DFT results

Calculations on a (10-10)-oriented surface of trigonal AlCu<sub>2</sub>InO<sub>4</sub> (space group P-3m1) (13.5 Å thick) with PBE+U+D3(BJ) yield an IP of 5.2 eV.
Calculations on a (110)-oriented surface of tetragonal PbSnTe<sub>2</sub> (space group P4/mmm) (12.7 Å thick) with LDA yield an IP of 4.6 eV.
Calculations on a neutral sulfur vacancy defect (site 5 of 5) in a sheet of S<sub>5</sub>SeW<sub>3</sub> (supercell of 27 atoms) with HSE06 (remark: doubtful) yield an IP of 5.7 eV.
Calculations on a (110)-oriented surface of zinc-blende GeSi (H-terminated 9.9 Å slab) with PW91 yield an IP of 4.6 eV.
Calculations on the (100) surface of CsAg3S2 (space group C2/m) (14.6 Å film) with r2SCAN yield an IP of 4.0 eV.
Calculations on the (010) surface of ZrTiO4 (space group Pc) (10.0 Å film) with PBE yield an IP of 7.2 eV.
Calculations on a (11-20)-oriented surface of rhombohedral Al<sub>4</sub>AsP<sub>2</sub>Sb (space group R3m) (10.1 Å thick) with HSE06 yield an IP of 5.4 eV.
With PBE, we obtain for a (11-20)-oriented surface of CuPt-ordered AlAs<sub>2</sub>Ga (8.0 Å thick) an IP of 5.1 eV.